DFT results

With PET-MAD-S 1.6 (machine-learned potential), we obtain for Ba2Cd2Au4LiZn (C222) a mean atomic volume of 24.6 Å³/atom. Calculations on Ti4RhAg (P4/mmm, No. 123) with PBEsol yield a formation energy from the elements of -0.34 eV/atom. With MACE-MPA-0 (machine-learned potential), we obtain for PtCuAl4 (R-3m) a wavenumber of the lowest-lying optical phonon at the Brillouin zone centre (negative if imaginary) of 83.81 cm-1. With LDA, we obtain for A15 Mo3Pt a calculated band gap of 0.00 eV. As measured, it has a band gap of 0 eV (A15, a metal, no gap). Calculations on lead antimonate (C2/m, No. 12) with PBEsol yield a total (electronic + ionic) dielectric constant of 15.2. Calculations on PdAuMg (I4mm, No. 107) with SOGGA11 yield a mean density of states in a window of roughly ±0.2 eV centred on EF of 0.346 states/eV per atom and an avg. Fermi velocity vF of 7.896 10⁵ m/s. Calculations on Ta3Cr (P4/mmm, No. 123) with r²SCAN yield a mean atomic volume of 16.4 Å³/atom. Calculations on Sr2Ca4P3At3 (C2/m, No. 12) with r²SCAN yield a hole effective mass (harmonic mean over directions) of 0.671 m0, a highest Γ-point phonon frequency of the simulation cell of 263.2 cm-1 and an E_mix (ref. Sr2PAt and Ca2PAt, both R-3m) of 6.676 meV atom⁻¹. Calculations on MgScPdNi (F-43m, No. 216) with PBEsol yield an elastic tensor component C44 of 54.01 GPa, a direction-averaged ωp of 6.342 eV, an orientation-averaged ρλ product of 7.609 10⁻¹⁶ Ω m², a Hill-averaged Poisson ratio of 0.359, a longitudinal sound speed in the polycrystalline material of 5.013 km s⁻¹ and a polycrystalline shear wave velocity of 2.353 km s⁻¹. Calculations on WRu2Ni (P4/mmm, No. 123) (lattice fixed to that of NbRu2Ni) with r²SCAN+rVV10 yield a total magnetic moment per atom of 0.00 μB/atom. Calculations on cesium metaphosphate (Immm, No. 71) with HSE06 yield a calculated band gap of 6.49 eV. Calculations on WMoPtAl (F-43m, No. 216) with LDA yield a mean density of states in a window of roughly ±0.2 eV centred on EF of 0.765 states/eV per atom and an avg. Fermi velocity vF of 3.347 10⁵ m/s. Calculations on Cd4SeS3 (Amm2) with HSE06 (remark: doubtful: it includes the strain energy of another functional's geometry) yield an E_mix (ref. CdS and CdSe, both P42/mnm) of 4.930 meV atom⁻¹. With PBEsol, we obtain for In4BAs4Sb (R3m, No. 160) a mean density of states in a window of roughly ±0.2 eV centred on EF of 0.035 states/eV per atom. With HSE06, we obtain for palladium monogermanide (P213, No. 198) (lattice fixed to that of NiGe) (remark: doubtful: the average over energy may be far from the value at the Fermi level itself, and can even change the other way) a mean density of states in a window of roughly ±0.2 eV centred on EF of 0.179 states/eV per atom. With PBEsol+SOC, we obtain for VFe2Cu (I-4m2, No. 119) (remark: doubtful) a mean density of states in a window of roughly ±0.2 eV centred on EF of 0.804 states/eV per atom, a largest atomic spin magnetic moment of 2.040 Bohr magnetons and a magnitude of the largest atomic orbital magnetic moment of 0.048 Bohr magnetons. With r²SCAN, we obtain for MgScCu3Ag (R3m, No. 160) a mean atomic volume of 15.5 Å³/atom. With r²SCAN+rVV10, we obtain for ordered Mg1.5Zn0.5GeO3 (Pm, No. 6) (lattice fixed to that of Mg3Sn2ZnO6) (remark: without LO-TO splitting) a top zone-centre optical mode of 602 cm-1. With LDA, we obtain for ordered In0.75Ga0.25As0.25P0.25Sb0.5 (Cm, No. 8) a mean atomic volume of 28.3 Å³/atom. Calculations on anti-K2NiF4-type Ca4Bi2O (sheared by +3% between the [100] and [001] axes) with HSE06 yield a calculated smallest direct gap of 1.792 eV, a ΔE vs. the undeformed cell of 2.041 meV atom⁻¹ and a τ_shear of 0.820 GPa. Calculations on rock-salt SrO (Fm-3m) with DSH yield a calculated band gap of 6.42 eV. In the lab, it shows a band gap of 6.0 eV. Calculations on Na4RaP2 (R-3m, No. 166) (-2% [1-100] uniaxial strain) with PET-MAD-S 1.6+D3(BJ) (machine-learned potential) yield a wavenumber of the lowest-lying optical phonon at the Brillouin zone centre (negative if imaginary) of 41.70 cm-1. With r²SCAN, we obtain for Pb5CdS5Se (P3m1, No. 156) (+1% [0001] uniaxial strain) a mean atomic volume of 26.1 Å³/atom. With vdW-DF-cx, we obtain for Y2Ti3MnAl4C2 (Fmmm, No. 69) (remark: not the ground state) a total magnetic moment per atom of 0.17 μB/atom.